First-principles data

According to r2SCAN meta-GGA, Ca2Pd4GaAs3 in P-4m2 has a colour parameter L* of 80, a color coordinate a* of -3, a CIE b* of 24 and a chroma C* of 25.

According to r²SCAN+rVV10, Ca2AtCl3 in C2/m has an astatine 6p occupation number per atom of 5.6, a centre of gravity of the occupied At 6p states with respect to the top of the valence band of -1.08 eV, a chlorine 3p occupation number per atom of 5.8 and a centre of gravity of the occupied Cl 3p states with respect to the top of the valence band of -3.08 eV.

According to r²SCAN+rVV10, CaLa3Y2Te6 in C2/m has a bulk resistivity times mean free path along the axis where the product is largest of 23.7 ×10⁻¹⁶ Ω m².

According to r2SCAN meta-GGA, Cr2NiRh6 in C2/m has an enthalpy of formation of -0.07 eV per atom.

At the r2SCAN meta-GGA level, Co3Ni2Pd in C2/m shows a D(EF) of 0.84 per eV per atom.

At the r2SCAN meta-GGA level, HoCu2Ge2 in I4/mmm shows a bulk modulus K of 114 GPa.

According to r2SCAN meta-GGA, A15 Nb3Si in Pm-3n has a reflectivity at 450 nm of 52 %, a reflectivity at 550 nm of 58 %, a reflectivity at 633 nm of 56 % and a reflectivity at 650 nm of 56 %.

At the r²SCAN+U level, Rb3Zn2VF9 in P-3m1 shows a saturation magnetization of 0.17 T.

At the r2SCAN meta-GGA level, YScPt4Ga2 in P-6m2 shows a real part of the dielectric function at 633 nm of -1.4 and an imaginary part of the dielectric function at 633 nm of 14.

At the r²SCAN+rVV10 level, Sc3Se4 in R-3m shows an ε2^inter(0.5 eV) of 0.48, an ε2^inter(0.75 eV) of 11, an ε2^inter(1 eV) of 12, an ε2^inter(1.25 eV) of 3.0, an ε2^inter(1.5 eV) of 0.99 and an ε2^inter(2 eV) of 1.9.

According to r2SCAN meta-GGA, YAgZn in C2/m has an average partial charge on yttrium by Bader partitioning of 1.66 e, an average partial charge on silver by Bader partitioning of -1.07 e and an average partial charge on zinc by Bader partitioning of -0.60 e.

At the r2SCAN meta-GGA level, Mg3RhAg2 in P4/mmm shows an average partial charge on magnesium by Bader partitioning of 1.56 e, an average partial charge on rhodium by Bader partitioning of -2.00 e and an average partial charge on silver by Bader partitioning of -1.34 e.